DFT results

We ran HSE on the BiInO3 (11-20) surface (space group R3c, no. 161) (film thickness 8.8 Å) and found that its calculated band gap is 3.69 eV.